We ran ωB97X-D3(BJ) on gaseous SiHF2 (name: difluorosilyl radical) and found that its Hirshfeld charge on Si is 0.44 e, its Hirshfeld charge on H is -0.05 e, its Hirshfeld net atomic charge on each fluorine is -0.20 e, its net Hirshfeld spin population at the Si site is 0.77, its net Hirshfeld spin population at the H site is 0.11 and its Hirshfeld atomic spin population of each F is 0.06.

We ran optB88-vdW//rev-vdW-DF2 on the reaction 8/7 MoSi2(s) + MoBr4(g) → 3/7 Mo5Si3(s) + SiBr4(g) (remark: this method missed its lab check, putting depositions too far uphill) and found that its electronic energy of reaction is -1.63 eV, its ΔG at 200 °C with each gas at 1 bar is -1.49 eV, its ΔG at 300 °C with each gas at 1 bar is -1.46 eV and its ΔG at 400 °C with each gas at 1 bar is -1.43 eV.

We ran HISS on an N DB with two Si back bonds near the Si3N4/Al0.25Ga0.75N interfaces on the polar faces (3.3 Å into the amorphous Si3N4 from interface 2, the N face, (000-1), of Al0.25Ga0.75N against Si3N4, total charge +1, reaction: N-H + H on an anion → bare N + H2) (remark: one path at one site in one model; the bonds that change differ from those named; an end point may not be fully relaxed; more than one step, with one saddle converged; a lower spin state wasn't relaxed; not checked against measurements) and found that its ΔE‡ (forward) is 4.51 eV.

We ran rev-vdW-DF2 on the reaction Al(N(CH3)2)3* + RuCl4* → Al(N(CH3)2)3Cl* + RuCl3* on Al-terminated RuAl(100) (remark: this method missed its lab check; the barrier may be too low, as DFT didn't follow the whole path; a lower minimum lies just before the saddle; only an estimate, as no saddle converged) and found that its activation energy E_a (reference: reactants adsorbed separately) is 0.34 eV.

When the TiSi2(111) surface reaction Si2H6* → SiH3SiH2* + H* (C54 structure, Si-terminated slab, 10.3 at./nm² of preadsorbed Cl) (cell cross-section 1.36 nm^2) is calculated with optB88-vdW//rev-vdW-DF2 (remark: the same calculation in rev-vdW-DF2 missed its lab check on clean surfaces' barriers; the surface itself rearranges; the layer rearranges into a lower form than its reference; an adsorbed state may be short-lived; the layer rearranges into a higher form than its reference, and a lower one may exist; the layer has a lower arrangement that the search missed; the barrier may be too high, as the path starts above the reactants' lowest state; counts from the reactant's rearranged layer; the top may be too high, as its layer is in a higher form than the reactant's; may include a further rebuilding of the surface), the reverse barrier height, E_b,rev, from products at infinite separation on the surface is 1.93 eV.

We ran r²SCAN on r²SCAN+rVV10 geometries on one CO molecule in low-density amorphous SiO2 (at the migration bottleneck of one glass model, inside a ring with 9 Si and 9 O members, centred 2.88 Å from the nearest atom before gas insertion, tightest contact 2.85 Å from guest C to host O) (remark: not checked against measurements; the glass is a bond-switching model) and found that its activation energy of permeability (peak of the lowest-barrier path across the glass, gas-phase reference) is 0.07 eV and its percolation barrier for diffusion through the glass, measured from the deepest site is 0.19 eV.

We ran r²SCAN+rVV10//rev-vdW-DF2 on the reaction Ru(Me-amd)2* → Ru(CH3NC(CH3)NCH2)(Me-amd)* + H* on Ru(0001) (Me-amd: N,N'-dimethylacetamidinate) (remark: this method puts whole depositions too far uphill) and found that its reaction energy E_rxn, non-interacting separate adsorbates is -0.47 eV.

We ran HISS on the point defect Si_i in beta-trisilicon tetranitride (net magnetization 1 μB (q = -3), 0 μB (q = -4), metastable geometry for q = -3) (remark: an unsure charge correction; such values missed their lab check) and found that its relaxation energy in charge state -3, from the equilibrium geometry of charge state -4 is 1.16 eV, its dimensionless Huang–Rhys coupling constant S for the defect relaxing in charge state -3 from its charge -4 geometry is 22, its effective phonon energy at charge -3, -3/-4 configuration coordinate is 46 meV, its relaxation energy in charge state -4, from the equilibrium geometry of charge state -3 is 1.07 eV, its dimensionless Huang–Rhys coupling constant S for the defect relaxing in charge state -4 from its charge -3 geometry is 20 and its effective phonon energy at charge -4, -3/-4 configuration coordinate is 48 meV.

We ran HSE06 on r²SCAN geometries on an O atom (bonded to 3 In and 2 Zn; to 3 In and 1 Zn without the defect; 2.72 Å from the defect) at interstitial H (charge -1; as H on metal; nearest metals In at 1.8 Å, Ga at 2.4 Å, Zn at 2.6 Å, Zn at 2.7 Å and Ga at 3.3 Å) in amorphous indium gallium zinc oxide with an atomic ratio of In:Ga:Zn = 1:1:4 (remark: such values missed their lab check; a learned potential made the glass; usually not the lowest form at this charge) and found that its electric quadrupole coupling constant C_Q of the O-17 nucleus is 1.78 MHz.

We ran ωB97M-V//r²SCAN+rVV10 on the reaction Si2H5* → SiH* + SiH4(g) (elimination from an adsorbed fragment; the group's SiH3 leaves with one of its own H atoms) at two bonded surface atoms (Si-Si2H5 and Si-H) on otherwise H-covered Si(110) (1.25 nm² cell) (remark: not checked against measurements) and found that its reaction energy including product desorption is 2.22 eV.

When the point defect C_N in 2H-aluminium nitride (total magnetic moment 1 μB for q = +4 and 0 μB for q = +3) is calculated with HISS (remark: it has rearranged away from the named sites; one charge is never the lowest (negative U); an unsure charge correction; such barriers missed their lab check, and real ones can be far lower), the classical hole-capture energy barrier from the crossing of the configuration-coordinate curves, initial charge +3 is 0.05 eV and the Marcus-theory energy barrier to hole capture, initial charge +3 is 0.04 eV.

We ran r²SCAN+rVV10 on an orthorhombic (Pca2_1) Hf0.5Zr0.5O2(001) ferroelectric capacitor with Rh(110) electrodes at zero bias (thickness = 8 cation planes, ordered alloy configuration, misfit strain applied to the fcc Rh electrodes, abrupt interfaces and a single domain assumed, polarization w.r.t. nonpolar cubic fluorite) (remark: not checked against measurements) and found that its P_⊥(mid-film)/P_⊥(bulk) is 107 %.

We ran LC-ωPBE-D3(BJ)/SMD//B3LYP-D4 with no outer waters on the aqueous conversion of [Hf(C6H6O7)(H2O)5]²⁺ (dodecahedral, singlet, ligand bound by 1 alcohol OH and 2 carboxyl O, protonated at carboxyl O and coordinated alcohol O) to [Hf(C6H6O7)(H2O)5]²⁺ (square antiprismatic, singlet, ligand bound by 1 alcohol O and 2 carboxyl O, protonated at carboxyl O ×2) (ligand, in any protonation state: citrate) (remark: not checked against measurements) and found that its ΔG⦵ at 25 °C is -0.1 kJ/mol.

When the gas-phase dissociative ionization e⁻ + GeH2(NH3) → GeH(NH3)⁺ + H + 2 e⁻ is calculated with r²SCAN-D4//ωB97X-D3(BJ) (remark: not checked against measurements), the thermochemical reaction threshold ΔE(0 K) is 9.42 eV.

We ran dielectric-dependent range-separated hybrid r²SCAN on a single antimony atom adsorbed on a suspended GaS monolayer (remark: the defect holds the carrier little better than the perfect sheet does; such values missed their lab check) and found that its charge-state transition level (2+/+) referenced to the VBM is -0.10 eV, its charge-state transition level (2+/+) under the CBM is 4.39 eV and its vacuum-referenced (+2/+1) charge transition level is -7.44 eV.

When a two-atom system of uncharged Na and Ar in free space (lowest-energy electronic solution found, vs. two non-interacting atoms) is calculated with scalar-relativistic MP2 (remark: not checked against measurements), the interatomic potential energy U(r) at r = 0.9 Å is 80.47 eV, the interatomic potential energy U(r) at r = 1 Å is 57.58 eV, the interatomic potential energy U(r) at r = 1.1 Å is 42.11 eV, the interatomic potential energy U(r) at r = 1.2 Å is 30.51 eV, the interatomic potential energy U(r) at r = 1.3 Å is 21.62 eV and the interatomic potential energy U(r) at r = 1.4 Å is 15.03 eV.

When *TiF4 + *AlH2 → *AlH2F + *TiF3 on Al-terminated Al3Ti(110) is calculated with rev-vdW-DF2 (remark: the saddle has no imaginary mode on a rigid slab), the d(Ti–F) at the transition state for the bond being cleaved is 2.91 Å, the length of the forming F-Al bond in the transition state is 1.96 Å, the net Bader charge of the adsorbate at the transition state is -2.47 e and the zero-point energy correction to the forward activation energy is 0.00 eV.

We ran HSE06 on r²SCAN geometries on an In atom (bonded to 5 O; 3.44 Å from the defect) at interstitial H (charge -1; as H on metal; nearest metals Zn at 1.6 Å, Ga at 1.8 Å, Ga at 2.7 Å, In at 3.1 Å and Ga at 3.3 Å) in InGaZnO4 with an amorphous structure (remark: such values missed their lab check, which had only other elements; a learned potential made the glass; usually not the lowest form at this charge) and found that its ¹¹⁵In NMR quadrupolar coupling parameter C_Q is 187 MHz.

We ran ωB97X-D3(BJ) on gaseous RuOBr4 (name: tetrabromooxoruthenium) and found that its Hirshfeld charge on Ru is 0.57 e, its Hirshfeld charge on O is -0.13 e and its Hirshfeld net atomic charge on each bromine is -0.11 e.

When the reaction O-H* + HfCl4 → O-HfCl3* + HCl (first ligand exchange) on Si0.5Ge0.5(100), with OH on each dimer's Si and H on its Ge, on alternate sides of the row (1.22 nm² cell) is calculated with r²SCAN+rVV10 (remark: not checked against measurements; one random arrangement of the alloy), the energy of adsorption before reaction, with negative values for bound states is -1.19 eV, the overall reaction energy, from separated reactants to separated products is -0.38 eV, the reaction energy ΔE, separated reactants → adsorbed products (before desorption) is -0.83 eV and the product desorption energy is 0.46 eV.

When the Σ31 (7-32)[11-2] symmetric tilt grain boundary in CsCl-type RhAl is calculated with GGA-PBEsol (remark: not checked against measurements), the work of separation per unit area is 3.40 J m-2.

We ran r²SCAN+rVV10 on the reaction Si-O + HCl → Si-Cl + H-O of one molecule with one Si-O bond in hydrogen-free a-SiOC containing 9 at.% carbon (Si42C10O64 cell) (one typical bond, r = 1.67 Å, θ(Si–O–Si) = 131°, nearest neighbors of attacked Si: 3 O and 1 C, of leaving O: 2 Si) (remark: the glass is a bond-switching model) and found that its ZPE correction to the energy of the unreacted molecule next to the bond (relative to the free gas and bare glass) is 0.05 eV, its ZPE correction to the TS energy (relative to the gas-phase molecule and the empty glass) is 0.10 eV and its ZPE-corrected minus uncorrected reaction energy (both measured from the free gas and the empty glass) is 0.17 eV.

We ran r²SCAN on HSE06 geometries on the point defect N_O in theta-aluminium oxide (charge +2, spin 1/2, on the O site with 3 Al at a mean 1.83 Å, about C1 symmetry, nucleus: O with 4 Al at 1.81 to 2.10 Å, 3.01 Å from the atom with the most spin) (remark: in a test radical the isotropic part was over 25% off the all-electron value) and found that its isotropic ¹⁷O HFCC is -4.23 MHz and its A_dip(¹⁷O) (A∥ = A_iso + 2A_dip) is -2.49 MHz.

We ran rev-vdW-DF2 on solid Ga(C5H6ClO2)3 (C5H6ClO2 has SMILES CC(=O)C(Cl)=C(C)[O-]) (molecular solid in C2/c, primitive cell of 2 formula units, assumed to pack like the corresponding aluminum compound) and found that its average gallium–oxygen bond length is 1.973 Å, its minimum intermolecular H–H distance is 2.11 Å, its minimum intermolecular C–H distance is 2.77 Å, its minimum intermolecular C–C distance is 3.45 Å and its minimum intermolecular Ga–C distance is 4.39 Å.